| compound | space group | system | theory | remark | result | experiment |
|---|---|---|---|---|---|---|
| tetragonal SrHfO3 | I4/mcm | - | DFT (PBE) | - | computed band gap Eg 4.07 eV | SrHfO3 (cubic perovskite, Pm-3m): band gap 6.1 eV |
| ordered W₀.₅Mo₀.₅Te₂ | - | 2D sheet | vdW-DF-cx | - | CBM depth below vacuum 3.75 eV | - |
| PbCdSeTe | R3m | (11-20) surface, 8.7 Å film | revPBE | - | CBM depth below vacuum 3.30 eV | - |
| ordered Si₀.₅Ge₀.₅ | Pmma, no. 51 | (001) surface plane, 5.6 Å film, hydrogen-capped | DFT (PBEsol) | doubtful: it includes the strain energy of another functional's geometry | γ (relative to bulk and molecular H₂) 0.564 J m-2 | - |
| rock-salt ZrC | - | - | rev-vdW-DF2 | - | N(E) within ~0.4 eV of EF 0.155 states/eV per atom | - |
| indium aluminum oxide InAlO₃ | P6₃/mmc, no. 194 | Ge at the Al position, 1 in 6 | r2SCAN+D3(BJ) | - | substitution energy 5.73 eV | - |
| ordered MgS₀.₅Se₀.₅ | R3m, no. 160 | (112̄0) surface plane, 10.1 Å film | DFT (PBE) | - | CBM depth below vacuum 3.46 eV | - |
| InBTeF₄ | F4̄3m, no. 216 | As at the Te position, 1 in 4 | revPBE | doubtful: it includes the strain energy of another functional's geometry | substitution energy 1.36 eV | - |